[r²SCAN] Ta6VRu in I4/mmm, #139, ruthenium-site iron (Fe_Ru), 1 in 4: lattice constant a = 4.525 Å, lattice constant c = 13.05 Å, mean distance from the doped site to its 8 nearest neighbours = 2.718 Å, change in volume per atom = -0.549 %
[r²SCAN] chalcopyrite ZnSnP2 in I-42d, Rh substituting for Zn, 1 in 10: lattice constant a = 5.613 Å, lattice constant c = 11.42 Å, mean distance from the doped site to its 4 nearest neighbours = 2.276 Å, change in volume per atom = -0.514 %
[r²SCAN] MgZr5In6 in P-1, #2: lattice constant a = 5.454 Å, lattice constant b = 6.276 Å, lattice constant c = 8.275 Å
[r²SCAN] chalcopyrite AgInS2 in I-42d, Se substituting for Ag, 1 in 8: lattice constant a = 5.948 Å, lattice constant c = 11.23 Å, change in volume per atom = 0.829 %
[r²SCAN] Ca4Au3Sb in I4/mmm, #139, gold-site platinum (Pt_Au) (14-fold site), 1 in 12: lattice constant a = 5.245 Å, lattice constant c = 14.34 Å, mean distance from the doped site to its 14 nearest neighbours = 3.348 Å, change in volume per atom = -0.678 %
[r²SCAN] Ti2Si2MoC5 in P3m1, #156: lattice constant a = 3.191 Å, lattice constant c = 13.57 Å
[r²SCAN] A15 Nb3Ge, germanium-site iron (Fe_Ge), 1 in 8: lattice constant a = 5.134 Å, mean distance from the doped site to its 12 nearest neighbours = 2.848 Å, change in volume per atom = -0.726 %
[PBEsol] ScGe, film with its surfaces parallel to the (001) planes, about 10 Å thick: lattice constant a = 3.849 Å, mean distance to the nearest neighbour = 2.725 Å, height between the outermost atoms = 7.538 Å
[PBEsol] GdCuGe in P6_3/mmc, #194: lattice constant a = 4.190 Å, lattice constant c = 7.468 Å
[PBEsol] VTe4 in P4/mcc, #124: lattice constant a = 6.373 Å, lattice constant c = 6.670 Å, density = 6.882 g/cm³, mean distance to the nearest neighbour = 2.776 Å, shortest distance between two atoms = 2.776 Å
[r²SCAN] RbVN2 in Fd-3m, #227, nitrogen-site carbon (C_N), 1 in 16 (remark: doubtful: the cell's symmetry or starting geometry may have kept it from a lower structure): lattice constant a = 8.268 Å, mean distance from the doped site to its 2 nearest neighbours = 1.852 Å, change in volume per atom = 0.978 %
[r²SCAN] ordered Hg0.5Zn0.5S in I-42d, #122, zinc-site lithium (Li_Zn), 1 in 8: lattice constant a = 5.647 Å, lattice constant c = 11.27 Å, mean distance from the doped site to its 4 nearest neighbours = 2.380 Å, change in volume per atom = -0.143 %
[r²SCAN] ordered SnS1.5Te0.5, sulfur-site nitrogen (N_S) (site 2 of 3) in a sheet, 1 in 18: lattice constant a = 3.723 Å, lattice constant b = 6.515 Å, height between the outermost atoms = 3.501 Å, mean distance from the doped site to its 3 nearest neighbours = 2.105 Å, change in area per atom = -2.185 %
[r²SCAN] Ti4CdAg in Pmmn, #59: lattice constant a = 2.875 Å, lattice constant b = 12.83 Å, lattice constant c = 5.726 Å, density = 6.472 g/cm³, mean distance to the nearest neighbour = 2.816 Å, mean distance from Ag to its 12 nearest neighbours = 2.973 Å
[HSE06] Cu2HgGeS3Se in Cm, #8: lattice constant a = 7.918 Å, lattice constant b = 7.884 Å, lattice constant c = 6.644 Å, density = 5.700 g/cm³, mean distance to the nearest neighbour = 2.319 Å, β of the conventional cell = 126.1 °
[HSE06] BaNCOI in Pnma, Si substituting for C, 1 in 8: lattice constant a = 8.733 Å, lattice constant b = 4.646 Å, lattice constant c = 12.09 Å, mean distance from the doped site to its 2 nearest neighbours = 1.582 Å, change in volume per atom = 1.662 %